First-principles data

[HSE06] monoclinic Ir2PdSi2 [C2/m]: mean atomic volume = 14 Å³ per atom
[rev-vdW-DF2] monoclinic VTiHfS4Te2 [Cm]: mean atomic volume = 22 Å³ per atom
[PBEsol] hexagonal W4TaZr [P63mc]: mean atomic volume = 18 Å³ per atom
[r²SCAN] tetragonal Pt2LuYLi2Ge2 [P-4m2]: mean atomic volume = 17 Å³ per atom
[HSE06] monoclinic Ga4CdP4S [Cm]: mean atomic volume = 21 Å³ per atom
[SevenNet-l3i5 (machine-learned potential)] YGa3Cu4O8 [C2/m]: mean atomic volume = 12 Å³ per atom
[PBEsol] monoclinic ordered CuCNSe0.5S0.5 [Pm]: mean atomic volume = 18 Å³ per atom
[EAM (force field)] tetragonal Au3AgPt4W4 [I4mm] (remark: doubtful: it relaxed to a cell whose proportions differ from the given one's by over 8%): mean atomic volume = 16 Å³ per atom